r2SCAN, of the electrons alone, at long wavelengths gives Na3ScAl2F12 (C2) a refr. index of 1.342 and a birefringence of 0.014.
r2SCAN, of the electrons alone, at long wavelengths gives Ba$_2$ZnUO$_6$ (Fm$\bar{3}$m) a refr. index of 2.124 and a birefringence of 0.000.
r2SCAN, of the electrons alone, at long wavelengths predicts that Ca$_2$BN$_2$Cl (R$\bar{3}$m) has a refr. index of 1.825 and a birefringence of 0.090.
r2SCAN, of the electrons alone, at long wavelengths predicts that In2(TeO3)3 (Pnma) has a refr. index of 2.111 and a birefringence of 0.124.
PBEsol, of the electrons alone, at long wavelengths gives zircon-type ScVO4 (I41/amd) a refr. index of 2.258 and a birefringence of 0.206.
r2SCAN, of the electrons alone, at long wavelengths predicts that Na$_2$Ba$_2$UO$_2$S$_4$ (P$\bar{1}$) has a refr. index of 2.170 and a birefringence of 0.306.
r2SCAN, of the electrons alone, at long wavelengths predicts that LuAlO$_3$ (P6$_3$/mmc) has a refr. index of 1.895 and a birefringence of 0.057. Measurements on LuAlO3 (Pnma) find a refractive index of 1.94 (single crystal, at 365 nm, Ce-activated).
r2SCAN, of the electrons alone, at long wavelengths gives La$_2$Hf$_3$O$_9$ (Pmc2$_1$) a refr. index of 2.071 and a birefringence of 0.035.